First-principles data

Within LDA, VGa [Cmcm] (+0.75% biaxial strain in the (001) plane) is found to have a DOS within ~0.2 eV of E_F of 0.600 states/eV per atom, an average electron speed at the Fermi level of 2.715 10⁵ m/s, an E(ε) − E(0) of 1.186 meV atom⁻¹ and a mean biaxial stress (tension positive) of 1.648 GPa.

Within AM05, WNi3Cu2 [P4/mmm] is found to have a DOS within ~0.2 eV of E_F of 0.798 states/eV per atom.

Ti2MoSb [P4/mmm] was studied in MS-PBEl, where its DOS within ~0.2 eV of E_F equals 0.752 states/eV per atom and its average electron speed at the Fermi level equals 3.402 10⁵ m/s.

Within r²SCAN+D3(BJ)-ATM, SrCuSi [P63/mmc] is found to have a DOS within ~0.2 eV of E_F of 0.645 states/eV per atom.

Within AM05, 9R Cu is found to have a DOS within ~0.2 eV of E_F of 0.304 states/eV per atom and an average electron speed at the Fermi level of 10.11 10⁵ m/s.

Within LDA, NiAu2In [P4/mmm] (on the lattice of PdAu2In) is found to have a DOS within ~0.2 eV of E_F of 0.601 states/eV per atom, an average electron speed at the Fermi level of 5.002 10⁵ m/s and a largest local spin magnetic moment μ_spin of 0.000 μ_B.

LaAgSb [P-6m2] was studied in BEEF-vdW, where its DOS within ~0.2 eV of E_F equals 0.899 states/eV per atom, its average electron speed at the Fermi level equals 2.967 10⁵ m/s, its ħω_p (directional average) equals 3.091 eV, its intraband plasma frequency ω_p (E ∥ ab) equals 3.114 eV, its bare c-axis plasma frequency ω_p,c equals 3.042 eV and its bulk resistivity × MFP, directional mean equals 17.27 10⁻¹⁶ Ω m².

Mo3W2Ru [P4/mmm] was studied in r2SCAN, where its DOS within ~0.2 eV of E_F equals 0.922 states/eV per atom, its ħω_p (directional average) equals 5.341 eV, its intraband plasma frequency ω_p (E ∥ ab) equals 5.577 eV, its bare c-axis plasma frequency ω_p,c equals 4.835 eV, its bulk resistivity × MFP, directional mean equals 8.018 10⁻¹⁶ Ω m² and its ab-plane ρ × λ equals 7.094 10⁻¹⁶ Ω m².

Within LDA, Fe6ZnGe [P4/mmm] (+1.6% biaxial strain in the (001) plane) is found to have a DOS within ~0.2 eV of E_F of 0.645 states/eV per atom, a spin polarisation in the vicinity of the Fermi level of -5.58 % and a largest local spin magnetic moment μ_spin of 2.367 μ_B.

Within HSE06, YFeAl2 [Cmcm] is found to have a DOS within ~0.2 eV of E_F of 0.349 states/eV per atom, a spin polarisation in the vicinity of the Fermi level of -21.42 % and a largest local spin magnetic moment μ_spin of 2.880 μ_B.

HfTiNb8 [Cmmm] (+3% biaxial strain in the (010) plane) was studied in OFR2, where its DOS within ~0.2 eV of E_F equals 1.477 states/eV per atom and its mean biaxial stress (tension positive) equals 2.611 GPa.

Within LDA+SOC, ScZrRhCu [F-43m] (+0.75% biaxial strain in the (001) plane) is found to have a DOS within ~0.2 eV of E_F of 0.782 states/eV per atom and an average electron speed at the Fermi level of 3.724 10⁵ m/s.